Calculated properties

Task: estimate the result of a mean-field microkinetic model on r2SCAN+rVV10//rev-vdW-DF2 (worse than guessing on published processes) for thermal ALD of Cu on Cu(111) from Cu(dmap)2, then O2, then NH3 (doses: 10 Pa for 2 s then 100 Pa for 10 s then 100 Pa for 10 s, with 5 s purges, dmap: 1-dimethylamino-2-propoxide) (remark: this model missed its lab check; deposition by the precursor itself is probably false at low temperatures; the precursor already loosens a ligand as it lands; the model has no sink for the precursor's carbon, so any that stays limits growth; saturation is unsure, as dense layers rebuild the surface; no growth of Cu, with solid C favoured; that may be false, as this functional puts deposition too far uphill).
Answer: net Cu growth per cycle (100 °C) 0.00 atoms/nm²